compound; symmetry; theory; distance to the next valence band [eV]
C₄H₁₄N₁₆O₂; No. 2; r2SCAN+rVV10; 0.54